Formula & Case & Method & Remark & ¹⁷O C_Q [MHz] \\
\hline
amorphous InGaZnO4 of low density (5.53 g/cm³) & O atom (bonded to 1 In and 3 Zn at 1.99 to 2.20 Å), defect-free, quenched sample 4 & LAK on r2SCAN geometries & such values missed their lab check; a learned potential made the glass & -1.66 \\